* amorphous InGaZnO$_{4}$ with a low mass density of 4.75 g cm⁻³, Ga atom (bonded to 4 O at 1.81 to 1.99 Å), defect-free, quenched sample 2: HSE06 on r2SCAN geometries (remark: such values missed their lab check; a learned potential made the glass) ⁷¹Ga QCC (C_Q) 27.9 MHz
* amorphous phase of In-Ga-Zn-O with 1:1:4 cation stoichiometry, Ga atom (bonded to 4 O; 3.47 Å from the defect) at an O vacancy (charge 0; the missing O was bonded to 2 Ga and 1 Zn; nearest metals Ga at 1.4 Å, Ga at 1.6 Å, Zn at 1.7 Å, Ga at 3.1 Å and Ga at 3.5 Å): r²SCAN (remark: such values missed their lab check; a learned potential made the glass) ⁷¹Ga QCC (C_Q) 33.0 MHz, EFG tensor asymmetry 0.15
* amorphous phase of In-Ga-Zn-O with 1:3:2 cation stoichiometry, Ga atom (neighbours O at 1.84, 1.92, 1.96 and 1.99 Å; H at 1.80 Å; nearest metal Zn at 2.87 Å; 1.8 Å from the defect) at an O vacancy holding one H (charge +1; as H on metal; the missing O was bonded to 2 In and 1 Ga; nearest metals Ga at 1.8 Å, In at 2.1 Å, In at 2.2 Å, Ga at 3.1 Å and Ga at 3.2 Å): r²SCAN (remark: such values missed their lab check; a learned potential made the glass) ⁷¹Ga QCC (C_Q) 7.9 MHz, EFG tensor asymmetry 0.70
* amorphous phase of In-Ga-Zn-O with 5:1:6 cation stoichiometry, Ga atom (bonded to 4 O; 3.30 Å from the defect) at interstitial H (charge -1; as a hydroxyl; nearest metals Zn at 2.4 Å, Zn at 2.5 Å, In at 2.6 Å, In at 2.6 Å and In at 3.1 Å): HSE06 on r2SCAN geometries (remark: such values missed their lab check; a learned potential made the glass; it may ionize in a larger cell; metals trap two of the electrons, and in HSE06 such forms are almost never as stable as charge +1; includes a lasting rearrangement of the glass) ⁷¹Ga QCC (C_Q) 25.5 MHz
* amorphous gallium-zinc oxide (1:1 Ga:Zn), Ga atom (with a share of the trapped electrons; neighbours O at 1.93, 1.94 and 1.95 Å; nearest metal Zn at 2.51 Å; 1.57 Å from the defect) at an O vacancy (charge 0; the missing O was bonded to 2 Ga and 1 Zn; nearest metals Zn at 1.6 Å, Ga at 1.6 Å, Ga at 2.7 Å, Zn at 3.7 Å and Ga at 3.7 Å): HSE06 on r2SCAN geometries (remark: such values missed their lab check; a learned potential made the glass) ⁷¹Ga QCC (C_Q) -24.6 MHz, EFG tensor asymmetry 0.27
* amorphous phase of In-Ga-Zn-O with 4:2:3 cation stoichiometry, Ga atom (bonded to 4 O at 1.84 to 1.86 Å), defect-free, quenched sample 6: HSE06 on r2SCAN geometries (remark: such values missed their lab check; a learned potential made the glass) ⁷¹Ga QCC (C_Q) 16.8 MHz
* Ga$_{2}$O$_{3}$ with an amorphous structure, Ga atom (bonded to 4 O; 3.21 Å from the defect) at an O vacancy (charge +2; the missing O was bonded to 4 Ga; nearest metals Ga at 1.9 Å, Ga at 2.1 Å, Ga at 2.4 Å, Ga at 2.6 Å and Ga at 3.1 Å): LAK on r2SCAN geometries (remark: such values missed their lab check; a learned potential made the glass) ⁷¹Ga QCC (C_Q) 12.9 MHz
* amorphous gallium-zinc oxide (5:1 Ga:Zn), Ga atom (bonded to 5 O; to 6 O without the defect; 2.12 Å from the defect) at an O vacancy (charge +2; the missing O was bonded to 3 Ga and 1 Zn; nearest metals Ga at 2.1 Å, Ga at 2.3 Å, Ga at 2.8 Å, Zn at 2.9 Å and Ga at 3.1 Å): LAK on r2SCAN geometries (remark: such values missed their lab check; a learned potential made the glass; includes a lasting rearrangement of the glass) ⁷¹Ga QCC (C_Q) 21.2 MHz
* amorphous indium-gallium oxide (1:1 In:Ga), Ga atom (bonded to 4 O; to 5 O without the defect; 2.98 Å from the defect) at interstitial H (charge -1; as H on metal; nearest metals Ga at 1.7 Å, In at 2.0 Å, In at 2.7 Å, Ga at 3.0 Å and In at 3.6 Å): LAK on r2SCAN geometries (remark: such values missed their lab check; a learned potential made the glass; usually not the lowest form at this charge) ⁷¹Ga QCC (C_Q) -14.1 MHz
* amorphous phase of In-Ga-Zn-O with 2:3:1 cation stoichiometry, Ga atom (neighbours O at 1.85, 1.86 and 1.86 Å; H at 1.61 Å; nearest metal Ga at 3.08 Å; 1.61 Å from the defect) at an O vacancy holding one H (charge +1; as H on metal; the missing O was bonded to 1 In, 2 Ga and 1 Zn; nearest metals Ga at 2.0 Å, Ga at 2.2 Å, Zn at 2.2 Å, In at 2.6 Å and Ga at 2.9 Å): r²SCAN (remark: such values missed their lab check; a learned potential made the glass; includes a lasting rearrangement of the glass) ⁷¹Ga QCC (C_Q) 22.4 MHz, EFG tensor asymmetry 0.47
* amorphous gallium-zinc oxide (1:2 Ga:Zn), Ga atom (bonded to 4 O; 3.27 Å from the defect) at interstitial H (charge +1; as a hydroxyl; nearest metals Zn at 2.3 Å, Ga at 2.4 Å, Ga at 2.8 Å, Zn at 3.0 Å and Zn at 3.1 Å): HSE06 on r2SCAN geometries (remark: such values missed their lab check; a learned potential made the glass; includes a lasting rearrangement of the glass) ⁷¹Ga QCC (C_Q) -21.3 MHz
* amorphous indium-gallium oxide (3:1 In:Ga), Ga atom (bonded to 4 O; 3.84 Å from the defect) at interstitial H (charge -1; as a hydroxyl; nearest metals In at 2.5 Å, In at 2.7 Å, In at 2.7 Å, In at 2.7 Å and In at 2.8 Å): HSE06 on r2SCAN geometries (remark: such values missed their lab check; a learned potential made the glass; it may ionize in a larger cell; metals trap two of the electrons, and in HSE06 such forms are almost never as stable as charge +1) ⁷¹Ga QCC (C_Q) 19.2 MHz
* amorphous phase of In-Ga-Zn-O with 5:1:3 cation stoichiometry, Ga atom (bonded to 4 O at 1.84 to 1.88 Å), defect-free, quenched sample 4: LAK on r2SCAN geometries (remark: such values missed their lab check; a learned potential made the glass) ⁷¹Ga QCC (C_Q) 18.5 MHz
* amorphous In-Ga-Zn oxide (In:Ga:Zn = 1:2:1), Ga atom (bonded to 4 O at 1.84 to 1.86 Å), defect-free, quenched sample 3: LAK on r2SCAN geometries (remark: such values missed their lab check; a learned potential made the glass) ⁷¹Ga QCC (C_Q) 10.6 MHz
* amorphous In-Ga oxide (In:Ga = 1:2), Ga atom (bonded to 4 O; 3.35 Å from the defect) at interstitial H (charge -1; as H on metal; nearest metals Ga at 1.8 Å, In at 1.9 Å, In at 2.7 Å, Ga at 2.9 Å and Ga at 3.4 Å): r²SCAN (remark: such values missed their lab check; a learned potential made the glass; usually not the lowest form at this charge) ⁷¹Ga QCC (C_Q) -12.3 MHz, EFG tensor asymmetry 0.19
* amorphous indium-gallium oxide (1:5 In:Ga), Ga atom (bonded to 4 O at 1.79 to 1.89 Å), defect-free, quenched sample 2: r²SCAN (remark: such values missed their lab check; a learned potential made the glass) ⁷¹Ga QCC (C_Q) -21.5 MHz, EFG tensor asymmetry 0.78
* amorphous phase of In-Ga-Zn-O with 3:2:1 cation stoichiometry, Ga atom (bonded to 4 O and 1 H; to 5 O without the defect; 1.70 Å from the defect) at an O vacancy holding one H (charge -1; as H on metal; the missing O was bonded to 2 In and 2 Ga; nearest metals Ga at 2.0 Å, In at 2.1 Å, In at 2.2 Å, Ga at 2.2 Å and In at 3.5 Å): LAK on r2SCAN geometries (remark: such values missed their lab check; a learned potential made the glass; metals trap two of the electrons, and in HSE06 such forms are almost never as stable as charge +1) ⁷¹Ga QCC (C_Q) -10.0 MHz
* amorphous In-Ga-Zn oxide (In:Ga:Zn = 3:1:2), Ga atom (bonded to 4 O at 1.80 to 1.88 Å), defect-free, quenched sample 3: HSE06 on r2SCAN geometries (remark: such values missed their lab check; a learned potential made the glass) ⁷¹Ga QCC (C_Q) 11.0 MHz
* amorphous phase of In-Ga-Zn-O with 2:1:1 cation stoichiometry, Ga atom (bonded to 4 O at 1.82 to 1.92 Å), defect-free, quenched sample 2: r²SCAN (remark: such values missed their lab check; a learned potential made the glass; the sign means little, as η is near 1) ⁷¹Ga QCC (C_Q) 19.7 MHz, EFG tensor asymmetry 0.93
* amorphous gallium-zinc oxide (2:1 Ga:Zn), Ga atom (bonded to 5 O at 1.83 to 2.07 Å), defect-free, quenched sample 2: LAK on r2SCAN geometries (remark: such values missed their lab check; a learned potential made the glass) ⁷¹Ga QCC (C_Q) 9.3 MHz
* amorphous In-Ga-Zn oxide (In:Ga:Zn = 1:4:1), Ga atom (bonded to 5 O; 2.39 Å from the defect) at an O vacancy holding one H (charge -1; as H on metal; the missing O was bonded to 3 Ga; nearest metals Ga at 1.8 Å, Ga at 2.2 Å, Ga at 2.4 Å, Ga at 2.8 Å and Zn at 3.2 Å): r²SCAN (remark: such values missed their lab check; a learned potential made the glass; it may ionize in a larger cell; metals trap two of the electrons, and in HSE06 such forms are almost never as stable as charge +1) ⁷¹Ga QCC (C_Q) 19.6 MHz, EFG tensor asymmetry 0.86
* amorphous phase of In-Ga-Zn-O with 10:1:1 cation stoichiometry, Ga atom (bonded to 6 O; 3.51 Å from the defect) at interstitial H (charge -1; as H on metal; nearest metals In at 1.8 Å, In at 2.7 Å, In at 2.7 Å, In at 3.1 Å and In at 3.1 Å): r²SCAN (remark: such values missed their lab check; a learned potential made the glass; usually not the lowest form at this charge) ⁷¹Ga QCC (C_Q) 22.9 MHz, EFG tensor asymmetry 0.38